Simulation summary

We ran PBEsol on Na2SbNO6 (space group #155) and found that its ρ is 3.196 g/cc, its mean distance to the closest neighbouring atom is 1.707 Å, its lattice parameter along the a axis is 5.496 Å, its c-axis lattice parameter is 16.55 Å and its mean Sb-site bond distance (CN = 3) is 1.848 Å.

When rock-salt scandium antimonide (space group #225) is calculated with PBEsol, the ρ is 5.661 g/cc, the mean distance to the closest neighbouring atom is 2.902 Å, the lattice parameter along the a axis is 5.805 Å and the mean Sb-site bond distance (CN = 6) is 2.902 Å. Measurements on it find a = 5.852 Å (NaCl type).